With rSCAN, we obtain for cubic LiK3I4 (No. 221) (remark: doubtful: it includes the strain energy of another functional's geometry) an energy of formation of -1.66 eV/atom.